AuBrF [I4̄2d] by hybrid DFT (HSE06) => theoretical lowest direct bandgap 2.34 eV